Computed values

r2SCAN+rVV10 run on wurtzite-structure GaN containing 16.7 at.% calcium and 16.7 at.% tin relative to total cations, cell relaxed to zero stress, single Ga32Ca8Sn8N48 SQS, lowest-energy polarization inversion path found with no imposed uniformity, 48 f.u. (remark: not checked against measurements) finished: switching barrier = 80.5 meV per formula unit
ωB97M-V/SMD//B3LYP-D4 run on first intermediate on the reaction profile for Si-Ge bond breaking in water with HF as the etchant (SiGe represented by the Si(OH)3-Ge(SiH3)3 cluster), 3 further explicit waters, etchant at 1 mol/L, associative path; at this point: adduct finished: Si-Ge Wiberg bond order (bond to the leaving group) = 0.81, intrinsic atomic orbital charge on the central Si = 1.63 e, intrinsic atomic orbital charge on the leaving Ge = -0.38 e, Si-F Wiberg bond order (new bond) = 0.46
HSE06 run on alpha-Al2O3 in R-3c, C on Al's site, net spin 2 μB at charge +3 and 1 μB at charge +2 finished: transition level above valence band (+3/+2) = 0.27 eV, transition level below conduction band (+3/+2) = 7.85 eV
RPBE//rev-vdW-DF2 run on the reaction 1/2 [RhCl(CO)2]2(g) + 1/2 H2O2(g) → Rh(s) + 2 CO(g) + 1/2 O2(g) + HCl(g) (remark: this method missed its lab check, putting depositions too far uphill) finished: electronic reaction energy = 2.32 eV, reaction free energy with each gas at 1 bar (200 °C) = 0.45 eV, reaction free energy with each gas at 1 bar (300 °C) = 0.11 eV, reaction free energy with each gas at 1 bar (400 °C) = -0.22 eV
rev-vdW-DF2//r2SCAN+rVV10 run on bare AlAs(110) surface, neutral Se atom on As's site, A = 1.36 nm² per surface cell (remark: r2SCAN+rVV10 missed its lab check; may include the trapping of the dopant's carrier) finished: segregation energy from the sixth atomic layer to the top atomic layer (negative if favourable) = -0.67 eV, segregation energy from the sixth atomic layer to the second atomic layer (negative if favourable) = -0.07 eV, segregation energy from the sixth atomic layer to the third atomic layer (negative if favourable) = -0.30 eV, segregation energy from the sixth atomic layer to the fourth atomic layer (negative if favourable) = -0.22 eV
r²SCAN run on anatase TiO2:Ta (I41/amd) with Ta_Ti on 6.25% of Ti sites, 1.8×10²¹ cm⁻³, without spin-orbit coupling, periodic arrangement of neutral dopant atoms, undoped bulk r2SCAN cell dimensions (remark: not checked against measurements) finished: Fermi level above the conduction band edge (undoped host with as many electrons in rigid bands) = 0.449 eV, density of states at the Fermi level (undoped host with as many electrons in rigid bands) = 8.6e+21 per eV per cm³
r²SCAN run on zinc-blende InP in F-43m, cubic, Tc replacing In, spin state with total moment 1 μB for defect charge +1 and 0 μB for defect charge 0 (remark: such values missed their lab check) finished: emission width at 0 K (electron capture at charge +1) = 0.11 eV, emission width at 0 K (hole capture at charge 0) = 0.11 eV
GGA-PBEsol run on a single Ru adatom at an A step (with a square microfacet) of Re(0001) (remark: the same calculation in r2SCAN+rVV10 missed its lab check on metal adatoms) finished: adsorption energy at the step's foot, from the free atom (negative if bound) = -8.057 eV
G0W0@ωB97X-D3(BJ)//ωB97X-D3(BJ) run on gaseous Ge(NH2)(dmamp), name: amido(1-dimethylamino-2-methyl-2-propoxo)germanium (remark: not checked against measurements) finished: binding energy of occupied level 25 (counted from the highest, with levels of like energy grouped) = 28.9 eV, binding energy of occupied level 26 (counted from the highest, with levels of like energy grouped) = 29.9 eV
HISS run on wurtzite GaN in P63mc, S on N's site next to a vacancy of Ga, net spin 3 μB at charge +1 and 2 μB at charge 0, in a metastable form at charge 0 (remark: the spin is unsure) finished: mass-weighted displacement ΔQ between the charge states (+1/0) = 1.77 amu^½ Å, largest displacement of an atom between the charge states (+1/0) = 0.11 Å
HSE06 run on extra F atom at the dangling bond of a C atom bound to three Si atoms in the vicinity of the Al2O3/4H-SiC(0001) interface, at a depth of 1.0 Å in 4H-SiC, measured from interface 2 between its C face (000-1) and Al2O3 (remark: one site in one model; the site was built around H, so may be tight; a lower structure may be missing; involves a charge that breaks a bond of the interface's own; not checked against measurements) finished: binding energy (positive if bound) relative to a free F atom (Fermi level at mid-gap of 4H-SiC) = 5.05 eV
r2SCAN+rVV10 on r2SCAN geometries run on bare W(110), one impact of a neutral 50 eV Ar atom, incident along the normal, on a line that passes 1.57 Å from W at the top and 1.69 Å from W at the top, slab at 0 K, at the moment of the greatest force on the projectile (remark: not checked against measurements; one trajectory, not a mean) finished: potential energy (relative to the slab at rest and the projectile far away) = 33.12 eV
binary-encounter-Bethe (BEB) theory on G0W0 levels//ωB97X-D3(BJ) run on gaseous BCl3(PMe3), name: trichloro(trimethylphosphine)boron (remark: not checked against measurements) finished: total electron-impact ionization cross section at 70 eV = 25.6 Å², total electron-impact ionization cross section at 100 eV = 24.4 Å², total electron-impact ionization cross section at 200 eV = 18.8 Å², total electron-impact ionization cross section at 500 eV = 10.7 Å², total electron-impact ionization cross section at 1000 eV = 6.41 Å²
LDA run on wurtzite BeO with Zn on 25% of the cation sites, stress-free, one quasi-random Be36Zn12O48 cell, uniform polarization reversal through the layered hexagonal structure finished: spontaneous polarization (half the charge switched along c) = 114.2 μC/cm²
HISS run on a Si dangling bond (backed by three N) with added H near the interface of Si3N4 on the polar faces of GaN, 5.1 Å into the amorphous Si3N4 from interface 2, the N face, (000-1), of GaN against Si3N4 (remark: one site in one model; a lower structure may be missing; not checked against measurements) finished: passivation reaction energy (negative if exothermic) exchanging atoms with H2 molecules (Fermi level at mid-gap of GaN) = -1.83 eV
ωB97M-V/SMD//B3LYP-D4 run on the aqueous cleavage of the Si-Si bond of SiH(OSiH3)2-SiH3 (a cluster model of silicon's native oxide) by F⁻ with NH4⁺, 3 further explicit waters, etchant at 1 mol/L, its parts already together, associative path (remark: this method missed its lab check) finished: Gibbs energy of the reactant complex relative to the separated reactants (25 °C) = 23.5 kJ/mol, Gibbs energy of the first transition state relative to the separated reactants (Si-F forms, 25 °C) = 36.9 kJ/mol, Gibbs energy of the first intermediate relative to the separated reactants (adduct, 25 °C) = 25.7 kJ/mol, Gibbs energy of the second transition state relative to the separated reactants (Si-Si breaks, 25 °C) = 55.5 kJ/mol, Gibbs energy of the second intermediate relative to the separated reactants (with the bond broken and a new group on the center, 25 °C) = 35.7 kJ/mol, Gibbs energy of the third transition state relative to the separated reactants (2 H transfers, 25 °C) = 52.2 kJ/mol
PBE0-D3(BJ) on r2SCAN+rVV10 geometries run on LaAlO3 glass, one He atom, lowest-energy site in one cell, centered 2.49 Å from the nearest atom of the pristine glass, shortest contact He–O 2.57 Å (remark: not checked against measurements; a learned potential made the glass; a lower site may be missing) finished: solution energy (from the free gas, negative if bound) = 0.21 eV
r²SCAN run on Ru-substituting Mn at the [001] symmetric tilt Σ5 (210) grain boundary in CsCl-type RuAl, replacing the least crowded ruthenium atom, one solute atom for every 1.19 nm² (remark: not checked against measurements) finished: segregation energy from a substitutional site in bulk RuAl (negative if bound) = -0.62 eV
harmonic transition-state theory on rev-vdW-DF2 run on reaction Ti(N(CH3)2)2Cl2* → Ti(N(CH3)2)Cl2* + N(CH3)2* on Al-terminated γ-TiAl(110) precovered with 7.3 Cl per nm², in-plane cell area 1.37 nm² (remark: this method missed its lab check on clean surfaces' barriers; the layer has a lower arrangement that the search missed; the surface itself rearranges; counts from the reactant's rearranged layer; the top may be too high, as its layer is in a higher form than the reactant's; the search may have missed a lower arrangement of the layer; may include a further rebuilding of the surface; the layer is metastable; any barrier to entering the layer is left out; may be too fast, as any rise to the separated fragments isn't counted) finished: log10 of the reaction probability per collision from the gas (300 °C, if the layer doesn't block it) = -8.2
rev-vdW-DF2//r2SCAN+rVV10 run on otherwise H-terminated AlN(0001), reaction OH* + H* → H2O(g) (recombinative desorption) at two neighbouring top atoms (Al-OH and Al-H), θ(H) = 3/4, in-plane cell area 1.00 nm² (remark: r2SCAN+rVV10 missed its lab check on barriers; a higher saddle may lie on the way) finished: activation barrier = 2.09 eV, reverse barrier (from the adsorbed products) = 0.03 eV, overall barrier (largest rise from any state to a later one, desorption included) = 3.72 eV
r2SCAN ΔSCF on HSE06 geometries run on HfO2 on Si(110) with an interfacial SiO2 layer, Hf atom (bonded to 5 O at 1.98 to 2.15 Å; 2.0 Å from the defect's centre; 0.2 Å into the amorphous SiO2 from the SiO2/HfO2 interface nearest the channel's upper face) at an O vacancy (charge 0; 1.5 Å into the amorphous HfO2 from the SiO2/HfO2 interface nearest the channel's upper face) in a stack (remark: atoms' shifts narrowly missed their lab check; one small model of the interface; a final state kept from drawing electrons into an empty level; the frozen core made Hf's shifts 21% too large in test molecules; includes this model's interface dipole) finished: core-level Hf 4f binding-energy shift (relative to the mean line inside the amorphous HfO2 without the defect) = -0.01 eV
RPBE//r2SCAN+rVV10 run on H-terminated Ge(111), reaction SiCl2(g) + H* → SiHCl2* (insertion in a surface bond) at a surface Ge atom, A = 1.25 nm² per surface cell (remark: not checked against measurements) finished: adsorption energy before reaction (negative if bound) = 0.02 eV, reaction energy (from the separated reactants to the product) = -1.25 eV
ωB97M-V/SMD//B3LYP-D4 run on F⁻ attack on a Ge(OH)F2-SiH3 cluster representing SiGe with Ge–Si bond rupture in aqueous medium, 3 extra explicit H2O, [etchant] = 1 M, associative pathway (remark: this method missed its lab check; no saddle was found, so a constrained structure stands in for it) finished: electronic energy of the first transition state relative to the separated reactants (Ge-F forms) = -46.1 kJ/mol
optB88-vdW//rev-vdW-DF2 run on reaction 2 Co(iPr-amd)2(g) + SiCl4(g) → Co2Si(s) + 4 CH3CH(CH3)NC(CH3)NC(CH3)CH3(g) + 4 HCl(g), iPr-amd: N,N'-diisopropylacetamidinate (remark: this method missed its lab check, putting depositions too far uphill) finished: electronic reaction energy = 3.29 eV, reaction free energy with each gas at 1 bar (200 °C) = -1.47 eV, reaction free energy with each gas at 1 bar (300 °C) = -2.33 eV, reaction free energy with each gas at 1 bar (400 °C) = -3.19 eV